Q: What does MACE-MPA-0 (machine-learned potential) give for ScLaO3 (P63/mmc) (+2% strain applied along the [0001] axis)?
A: The total energy per atom referenced to zero strain is 2.609 meV atom⁻¹ and the σ (uniaxial, tension positive) is 2.716 GPa.

Task: estimate the LDA result for GeSi2O6 (C2) (+2.4% uniaxial deformation along [100], cell otherwise fixed).
Answer: total energy per atom referenced to zero strain 1.674 meV atom⁻¹ and σ (uniaxial, tension positive) 1.890 GPa

Q: What does PBEsol give for anatase TiO2 (I41/amd) (-2% uniaxial strain along [110])?
A: The total energy per atom referenced to zero strain is 2.427 meV atom⁻¹ and the σ (uniaxial, tension positive) is -3.332 GPa.

Task: estimate the PET-MAD-S 1.6+D3(BJ) (machine-learned potential) result for K2SiF6 (Fm-3m) (biaxial ε∥ = +1%, (111) plane).
Answer: total energy per atom referenced to zero strain 0.382 meV atom⁻¹ and mean in-plane normal stress in the tension-positive convention 0.462 GPa

Task: estimate the PET-OMAD-S (machine-learned potential) result for ZnCo3Si5 (P3m1) (biaxial ε∥ = +3.6%, (0001) plane).
Answer: total energy per atom referenced to zero strain 27.35 meV atom⁻¹ and mean in-plane normal stress in the tension-positive convention 9.222 GPa

Q: What does MACE-MPA-0+D3(BJ) (machine-learned potential) give for AgNO3 (R3c) (-1% uniaxial strain along [0001]) (remark: doubtful: it relaxed to a cell whose proportions differ from the given one's by over 8%)?
A: The total energy per atom referenced to zero strain is 0.137 meV atom⁻¹ and the σ (uniaxial, tension positive) is -0.330 GPa.

Task: estimate the GFN1-xTB (tight binding) result for ordered AlP0.875As0.125 (Pmm2) (-1% strain applied along the [010] axis).
Answer: total energy per atom referenced to zero strain 0.654 meV atom⁻¹ and σ (uniaxial, tension positive) -1.005 GPa

Task: estimate the PET-MAD-S 1.6 (machine-learned potential) result for TaAsO5 (Pnma) (+1.2% shear strain between [100] and [001]).
Answer: total energy per atom referenced to zero strain 0.144 meV atom⁻¹ and shear stress 0.310 GPa

Task: estimate the RPBE+SOC result for ordered Sc0.5In0.5N (P4/mmm) (+1% strain applied along the [001] axis).
Answer: total energy per atom referenced to zero strain 0.640 meV atom⁻¹ and σ (uniaxial, tension positive) 1.762 GPa

Q: What does MACE-MPA-0 (machine-learned potential) give for MnP-type PtGe (biaxial ε∥ = -2.4%, (001) plane)?
A: The total energy per atom referenced to zero strain is 12.25 meV atom⁻¹ and the mean in-plane normal stress in the tension-positive convention is -4.999 GPa.

Q: What does rigid-ion Morse (force field) give for ringwoodite (Mg2SiO4) ((001) in-plane biaxial strain of -3%, no out-of-plane cell relaxation)?
A: The total energy per atom referenced to zero strain is 25.66 meV atom⁻¹ and the mean in-plane normal stress in the tension-positive convention is -15.40 GPa.

Task: estimate the PBE result for scheelite-type MoSrO4 (+2% strain applied along the [001] axis).
Answer: total energy per atom referenced to zero strain 1.120 meV atom⁻¹ and σ (uniaxial, tension positive) 1.392 GPa

Task: estimate the MACE-MPA-0 (machine-learned potential) result for Si3CO8 (C2) (biaxial ε∥ = +0.75%, (001) plane).
Answer: total energy per atom referenced to zero strain 0.441 meV atom⁻¹ and mean in-plane normal stress in the tension-positive convention 0.757 GPa

Q: What does PBE give for K2SeBr6 (Fm-3m) (-1% strain applied along the [110] axis)?
A: The total energy per atom referenced to zero strain is 0.190 meV atom⁻¹ and the σ (uniaxial, tension positive) is -0.160 GPa.

Q: What does PBE+D3 give for ordered CuInS1.5Se0.5 (C2) ((001) in-plane biaxial strain of -1.5%, no out-of-plane cell relaxation)?
A: The total energy per atom referenced to zero strain is 5.603 meV atom⁻¹ and the mean in-plane normal stress in the tension-positive convention is -2.553 GPa.

Q: What does LDA give for Ca2H3PO6 (P-62m) (+2.4% uniaxial strain along [0001])?
A: The total energy per atom referenced to zero strain is 1.913 meV atom⁻¹ and the σ (uniaxial, tension positive) is 2.605 GPa.

Q: What does MACE-MPA-0 (machine-learned potential) give for InLa2 (P63/mmc) ((0001) in-plane biaxial strain of +3%, no out-of-plane cell relaxation)?
A: The total energy per atom referenced to zero strain is 16.06 meV atom⁻¹ and the mean in-plane normal stress in the tension-positive convention is 2.396 GPa.

Q: What does PET-OMAD-S (machine-learned potential) give for Sn2Zn2Ti2Zr (Fmmm) ((010) in-plane biaxial strain of -3%, no out-of-plane cell relaxation)?
A: The total energy per atom referenced to zero strain is 29.26 meV atom⁻¹ and the mean in-plane normal stress in the tension-positive convention is -9.421 GPa.

Task: estimate the MACE-MPA-0 (machine-learned potential) result for RuZrSr2O6 (I4/m) ((001) in-plane biaxial strain of +2%, no out-of-plane cell relaxation).
Answer: total energy per atom referenced to zero strain 10.88 meV atom⁻¹ and mean in-plane normal stress in the tension-positive convention 6.233 GPa

Q: What does PET-OMAD-S (machine-learned potential) give for LiC6 (P6/mmm) (biaxial ε∥ = +1.5%, (0001) plane)?
A: The total energy per atom referenced to zero strain is 11.67 meV atom⁻¹ and the mean in-plane normal stress in the tension-positive convention is 14.57 GPa.

Task: estimate the PET-MAD-S 1.6 (machine-learned potential) result for SnSi5 (C2/m) ((100) in-plane biaxial strain of +3%, no out-of-plane cell relaxation).
Answer: total energy per atom referenced to zero strain 21.79 meV atom⁻¹ and mean in-plane normal stress in the tension-positive convention 4.930 GPa

Q: What does PET-OMat-S (machine-learned potential) give for ordered Mg0.5Cd0.5Se (P3m1) (biaxial ε∥ = +1.5%, (11-20) plane)?
A: The total energy per atom referenced to zero strain is 2.691 meV atom⁻¹ and the mean in-plane normal stress in the tension-positive convention is 1.026 GPa.

Task: estimate the rigid-ion Morse (force field) result for ordered Mg0.5Zn0.5Al2O4 (F-43m) ((001) in-plane biaxial strain of +3.6%, no out-of-plane cell relaxation).
Answer: total energy per atom referenced to zero strain 32.01 meV atom⁻¹ and mean in-plane normal stress in the tension-positive convention 13.95 GPa

Task: estimate the r2SCAN result for ordered Y2Mg0.5Zn0.5S4 (F-43m) (+1.5% uniaxial deformation along [111], cell otherwise fixed).
Answer: total energy per atom referenced to zero strain 1.824 meV atom⁻¹ and σ (uniaxial, tension positive) 1.684 GPa

Task: estimate the GFN1-xTB (tight binding) result for NiPtCo2Si4 (Pm) (biaxial ε∥ = -1.5%, (001) plane) (remark: doubtful: it relaxed to a cell whose proportions differ from the given one's by over 8%).
Answer: total energy per atom referenced to zero strain 3.025 meV atom⁻¹ and mean in-plane normal stress in the tension-positive convention -2.862 GPa

Q: What does PBE give for wurtzite ZnS (P63mc) (+1% uniaxial strain along [0001], other dimensions held)?
A: The total energy per atom referenced to zero strain is 0.683 meV atom⁻¹ and the σ (uniaxial, tension positive) is 1.314 GPa.

Task: estimate the rev-vdW-DF2 result for ordered Ge0.25Si0.75O2 (P2/m) (-3.6% uniaxial deformation along [100], cell otherwise fixed).
Answer: total energy per atom referenced to zero strain 14.17 meV atom⁻¹ and σ (uniaxial, tension positive) -14.86 GPa

Task: estimate the PBE result for CdInAlO4 (Imma) (+2.4% biaxial strain in the (001) plane, other dimensions held) (remark: doubtful).
Answer: total energy per atom referenced to zero strain 12.12 meV atom⁻¹

Task: estimate the GFN1-xTB (tight binding) result for a sheet of WS2 (+1.5% uniaxial strain along a shortest lattice vector).
Answer: total energy per atom referenced to zero strain 2.237 meV atom⁻¹ and σ2D (uniaxial, tensile positive) 1.578 N/m

Q: What does SCC-DFTB+LJ (tight binding) give for a sheet of C (+0.8% biaxial strain in its plane)?
A: The total energy per atom referenced to zero strain is 5.716 meV atom⁻¹ and the mean in-plane 2D stress (positive = tensile) is 4.227 N/m.

Q: What does MEAM (force field) give for delta-TiN (biaxial ε∥ = +2%, (110) plane)?
A: The total energy per atom referenced to zero strain is 13.11 meV atom⁻¹ and the mean in-plane normal stress in the tension-positive convention is 10.65 GPa.

Q: What does rigid-ion Morse (force field) give for ordered Sn0.5Si0.5O2 (Cmmm) (biaxial ε∥ = +0.75%, (001) plane)?
A: The total energy per atom referenced to zero strain is 1.690 meV atom⁻¹ and the mean in-plane normal stress in the tension-positive convention is 3.552 GPa.